Simulation summary

When O2 (solid) is measured, the density is 1.36 g/cm³.
Task: estimate the HSE06+D3 result for O (space group Cmme).
Answer: cell length a 2.994 Å and calculated density 2.091 g/cc

Q: What does r²SCAN give for Ge$_7$C (space group Pm)?
A: The cell length a is 6.288 Å, the cell length b is 3.802 Å, the length of lattice vector c is 6.625 Å, the calculated density is 5.456 g/cc, the mean distance to the closest neighbouring atom is 2.232 Å and the ∠(a, c) of the conventional cell is 90.25 degrees.

Task: estimate the r2SCAN+D3(BJ) result for TaZr$_2$Se$_6$ (tantalum zirconium selenide) (space group P$\bar{3}$m1).
Answer: cell length a 3.685 Å, length of lattice vector c 18.56 Å, calculated density 6.370 g/cc and mean distance to the closest neighbouring atom 2.656 Å

Q: What does HSE06 give for CdInAsS (space group R3m) (+1.5% uniaxial strain parallel to [0001])?
A: The cell length a is 4.237 Å, the length of lattice vector c is 21.06 Å, the calculated density is 5.085 g/cc, the mean distance to the closest neighbouring atom is 2.580 Å, the smallest first-neighbour distance of arsenic is 2.605 Å and the first-shell As bond distance (max.) is 2.648 Å.

Q: What does PBEsol give for LaYP$_2$ (lanthanum yttrium phosphide) (space group P4/mmm)?
A: The cell length a is 4.107 Å, the length of lattice vector c is 5.792 Å, the calculated density is 4.926 g/cc and the mean distance to the closest neighbouring atom is 2.896 Å.

Q: What does r²SCAN give for NiCu$_5$ intermetallic (space group P2/m)?
A: The cell length a is 4.332 Å, the cell length b is 2.527 Å, the length of lattice vector c is 6.154 Å, the calculated density is 9.281 g/cc, the mean distance to the closest neighbouring atom is 2.496 Å and the ∠(a, c) of the conventional cell is 90.70 degrees.

Task: estimate the r²SCAN result for orthorhombic BeZn3SeTeS2 (space group Pmm2, No. 25).
Answer: cell length a 3.909 Å, cell length b 7.814 Å, length of lattice vector c 5.483 Å, calculated density 4.719 g/cc and mean distance to the closest neighbouring atom 2.305 Å

Task: estimate the r²SCAN result for Mg$_2$ZnCdPt$_2$O$_8$ (space group Imm2) (+0.5% uniaxial strain parallel to [010]).
Answer: cell length a 6.015 Å, cell length b 6.259 Å, length of lattice vector c 8.635 Å, calculated density 7.607 g/cc, mean distance to the closest neighbouring atom 2.012 Å and smallest first-neighbour distance of magnesium 2.027 Å

Task: estimate the r²SCAN result for Pb$_3$Sn$_3$S$_2$Se$_4$ (space group P$\bar{3}$m1).
Answer: cell length a 4.262 Å, length of lattice vector c 20.91 Å, calculated density 6.854 g/cc and mean distance to the closest neighbouring atom 3.000 Å

Q: What does r²SCAN give for In4N2PAs (space group I-42m)?
A: The cell length a is 5.507 Å, the length of lattice vector c is 10.95 Å, the calculated density is 5.931 g/cc and the mean distance to the closest neighbouring atom is 2.317 Å.

Q: What does r²SCAN give for In$_2$GaAl$_3$Sb$_6$ (indium gallium aluminum antimonide) (space group P$\bar{4}$m2)?
A: The cell length a is 4.450 Å, the length of lattice vector c is 18.88 Å, the calculated density is 4.934 g/cc and the mean distance to the closest neighbouring atom is 2.704 Å.

In the lab, SrZn5 (P6/mmm) shows a = 5.549, c = 4.283 Å (D2d).
Task: estimate the r²SCAN result for SrZn$_5$ intermetallic (space group P6/mmm).
Answer: cell length a 5.477 Å, length of lattice vector c 4.199 Å, calculated density 6.311 g/cc, mean distance to the closest neighbouring atom 2.717 Å and average distance d$_{avg}$ from Zn to the 6 nearest atoms 2.650 Å

Experimentally, RuSi (P213) has a = 4.707 Å (B20) and a density of 8.3 g/cm³ (cubic, T^4).
Task: estimate the r²SCAN result for FeSi-type ruthenium monosilicide (space group P2$_1$3).
Answer: cell length a 4.708 Å, calculated density 8.218 g/cc, mean distance to the closest neighbouring atom 2.380 Å, smallest first-neighbour distance of silicon 2.380 Å and first-shell Si bond distance (max.) 2.926 Å

Task: estimate the r²SCAN result for Pb$_3$SnS$_2$Se$_2$ (space group Cmmm).
Answer: cell length a 8.541 Å, cell length b 12.10 Å, length of lattice vector c 4.270 Å, calculated density 7.245 g/cc, mean distance to the closest neighbouring atom 3.004 Å and smallest first-neighbour distance of lead 3.020 Å

Q: What does r²SCAN give for Ga4BP5 (space group R3m)?
A: The cell length a is 3.737 Å, the length of lattice vector c is 46.00 Å, the calculated density is 3.980 g/cc and the mean distance to the closest neighbouring atom is 2.238 Å.

Task: estimate the r²SCAN result for Pb$_4$S$_3$Se (space group I4/mmm).
Answer: cell length a 6.030 Å, length of lattice vector c 12.05 Å, calculated density 7.610 g/cc and mean distance to the closest neighbouring atom 2.987 Å